Simulation summary

| Crystal | System | Theory | Remark | Result |
|---|---|---|---|---|
| reduced-density amorphous InGaZnO4 (ρ = 5.53 g cm⁻³) | In atom (bonded to 5 O; 2.66 Å from the defect) at interstitial H (charge +1; as a hydroxyl; nearest metals Ga at 2.5 Å, In at 2.7 Å, In at 2.7 Å, In at 2.8 Å and Zn at 3.1 Å) | DFT (r2SCAN) | not checked against measurements; a learned potential made the glass; without the cell's charged background, about 0.2 eV higher per unit of positive charge; with the core hole its sign may differ | ΔE_B(In 1s, initial state) with respect to the pristine-film In average 0.19 eV; initial-state indium 1s core-electron binding energy minus that of the same atom without the defect 0.14 eV |
| SiO2(101) (α-cristobalite, single SiOH: 4.9 nm⁻²) | N atom (in a molecule with no bond to the surface; bonded to 2 C and Si; accepting an H bond from O) of intact adsorbed SiH(NMe2)3, θ = 0.61 nm⁻² | HSE06 ΔSCF on r2SCAN+rVV10 geometries | its lab check passed, but had no case like this | BE(N 1s) relative to E_vac of the surface prior to adsorption (single-line experimental calibration) 404.14 eV |